When a surface Co atom (bonded to 7 Si, and to B of the adsorbate; 0.4 Å below the adsorbate-free surface's top heavy atom) beside reacted BF3 (split into BF2 (on Co) and F (on Si)) on bare CoSi2(111), ending in a Si-Co-Si trilayer (coverage 0.91 per nm²) is calculated with RPBE ΔSCF on r²SCAN+rVV10 geometries (remark: its lab check passed, but had no case like this; other products may be lower), the Co 2p3/2 chemical shift referenced to the substrate's own Co 2p3/2 line is 0.03 eV. When an O atom (bonded to 1 In, 1 Ga and 1 Zn at 1.83 to 2.12 Å) in low-density a-InGaZnO4 (ρ = 4.75 g/cm³) (non-defective cell, melt-quench realization 1) is calculated with HSE06 on r²SCAN geometries (remark: such values missed their lab check; a learned potential made the glass; the sign means little, as η is near 1), the ¹⁷O quadrupole coupling C_Q (eQV_zz/h) is -5.46 MHz. When a heterostructure of monolayer WS2 on polar monolayer CuGaP2Se6 (WS2 (2×2) on the copper side of the polar monolayer (1×1), the latter strained to match and polarized toward the interface) is calculated with optB86b-vdW (remark: not checked against measurements), the energy of the valence band top measured from the vacuum level above is -5.613 eV and the CBM vs. vacuum (top surface) is -4.644 eV. When a free-standing 1.14 nm thick (112) film of Al3Ti in I4/mmm (D022 structure, 5 atomic layers) is calculated with r²SCAN (remark: this method missed its lab check on elements' work functions; magnetic here, unlike the bulk, perhaps spuriously), the work function is 4.16 eV.